Calculated properties

1. Ni3Cu4Zn [C2/m]: DFT-r2SCAN plasma frequency 4.95 eV, square root of the mean-square Fermi velocity 4.76 ×10⁵ m/s, ρ0 × λ 10.1 ×10⁻¹⁶ Ω m², smallest intraband plasma frequency 4.15 eV, maximum plasma energy ħω_p 5.38 eV, resistivity scaling figure of merit ρλ for the best axis 8.00 ×10⁻¹⁶ Ω m²
2. brucite-type cadmium(II) hydroxide: r2SCAN+rVV10 ab-plane hole mass 1.0 m₀, c-axis hole effective mass 1.9 m₀
3. TbPdGa2 [Cmcm]: DFT-r2SCAN Ga quadrupolar coupling constant CQ (absolute value) 16.0 MHz, Ga NQR frequency ν_NQR (highest line) 8.08 MHz
4. cubic Gd2RuGa6 [Fm-3m]: DFT-r2SCAN volume per atom 18.6 Å^3/atom